First-principles data

1. ZrNb₅N₆ (R32), neutral Nb vacancy defect (site 2 of 2), simulation box of 48 atoms: vdW-DF3-opt1 electronic DOS in a window of about ±0.4 eV centered on the Fermi energy 0.295 states/eV per atom
2. 6R-tantalum(IV) sulfide, substitutional Mn impurity at the Ta site (site 1 of 2), 1/8 substitution: rVV10 electronic DOS in a window of about ±0.4 eV centered on the Fermi energy 0.562 states/eV per atom, maximum site-projected spin moment 2.109 μB
3. Pd₇SnGe₂ (Fmmm): GGA-PBEsol electronic DOS in a window of about ±0.4 eV centered on the Fermi energy 0.327 states/eV per atom
4. La₁₂Y₃In (P4/mmm), neutral La vacancy defect (site 4 of 5), simulation box of 32 atoms: mBEEF electronic DOS in a window of about ±0.4 eV centered on the Fermi energy 1.441 states/eV per atom
5. V₇Zn (R3̄m), neutral vanadium vacancy defect (next to 13 V and 1 Zn), simulation box of 32 atoms: r²SCAN electronic DOS in a window of about ±0.4 eV centered on the Fermi energy 1.191 states/eV per atom
6. Sr₂Zn₅Sn₃ (P4mm), neutral Sn vacancy defect (site 2 of 3), simulation box of 30 atoms: HSE electronic DOS in a window of about ±0.4 eV centered on the Fermi energy 0.277 states/eV per atom
7. Ba₃Cu₂O₆ (I4/mmm): r²SCAN electronic DOS in a window of about ±0.4 eV centered on the Fermi energy 0.623 states/eV per atom
8. Ag4Cu5 (Cm), Co substituting for Cu (site 2 of 5), 1 in 20: DFT-LDA electronic DOS in a window of about ±0.4 eV centered on the Fermi energy 0.371 states/eV per atom, DOS spin polarization near EF -19.07 %, M_tot per cell 1.325 μB, maximum site-projected spin moment 1.332 μB
9. Ba₃GaO₅ (I4/mcm), neutral Ga vacancy defect, simulation box of 36 atoms: HSE electronic DOS in a window of about ±0.4 eV centered on the Fermi energy 0.466 states/eV per atom
10. Ti₂Sn₂SSe₇ (P1), neutral Sn vacancy defect (next to 6 Se), simulation box of 36 atoms: HSE06+D3(BJ) (remark: doubtful: the average over energy may be far from the value at the Fermi level itself, and can even change the other way) electronic DOS in a window of about ±0.4 eV centered on the Fermi energy 0.091 states/eV per atom
11. Nb₃TiC₂Ge₂ (P3m1): r²SCAN+SOC electronic DOS in a window of about ±0.4 eV centered on the Fermi energy 0.447 states/eV per atom
12. HfNb₆AlC₄ (P6̄m2), neutral Nb vacancy defect (site 3 of 3), simulation box of 48 atoms: r²SCAN electronic DOS in a window of about ±0.4 eV centered on the Fermi energy 0.464 states/eV per atom
13. Pd₅CuIn₂ (Pbam), substitutional Pt impurity at the Cu site, 1/4 substitution: HSEsol electronic DOS in a window of about ±0.4 eV centered on the Fermi energy 0.292 states/eV per atom
14. PtPd₄Ni₄ (I4/mmm): GGA-PBEsol electronic DOS in a window of about ±0.4 eV centered on the Fermi energy 1.477 states/eV per atom, DOS spin polarization near EF -49.84 %, maximum site-projected spin moment 0.802 μB
15. Hf₂Si (dihafnium silicide) (I4/mcm): WC electronic DOS in a window of about ±0.4 eV centered on the Fermi energy 0.469 states/eV per atom
16. Ti₂TaRuAl₄ (Pmm2): HSE electronic DOS in a window of about ±0.4 eV centered on the Fermi energy 0.477 states/eV per atom
17. Ca₂Ni₄ZnP₃ (P4̄m2), neutral Ni vacancy defect (site 2 of 3), simulation box of 30 atoms: r²SCAN electronic DOS in a window of about ±0.4 eV centered on the Fermi energy 0.487 states/eV per atom
18. YCo₂Si₂ (I4/mmm), neutral Y vacancy defect, simulation box of 25 atoms: MN12-L electronic DOS in a window of about ±0.4 eV centered on the Fermi energy 0.424 states/eV per atom
19. B20 nickel monosilicide, substitutional Cd impurity at the Si site, 1/16 substitution: r²SCAN electronic DOS in a window of about ±0.4 eV centered on the Fermi energy 0.301 states/eV per atom
20. Ta₃V₂C₅ (R3̄m): optB88-vdW electronic DOS in a window of about ±0.4 eV centered on the Fermi energy 0.447 states/eV per atom
21. YCu₆O₈ (Fm3̄m): BEEF-vdW electronic DOS in a window of about ±0.4 eV centered on the Fermi energy 0.453 states/eV per atom
22. Hf3Nb4C2N5 (P1), P substituting for N (site 3 of 5), 1 in 10: r²SCAN+rVV10 (remark: doubtful: the cells may differ in a second way, such as a distortion that only some of them made, so their differences needn't come from the stated change) electronic DOS in a window of about ±0.4 eV centered on the Fermi energy 0.281 states/eV per atom
23. TiMnTe₈ (P422): rev-vdW-DF2 electronic DOS in a window of about ±0.4 eV centered on the Fermi energy 0.530 states/eV per atom, DOS spin polarization near EF 27.48 %, maximum site-projected spin moment 2.919 μB, energy relative to the composition-weighted average of TiTe₄ and MnTe₄ in their P4/mcc forms 9.245 meV atom⁻¹
24. Hf₂Te₃ (R3̄): MS1 electronic DOS in a window of about ±0.4 eV centered on the Fermi energy 0.462 states/eV per atom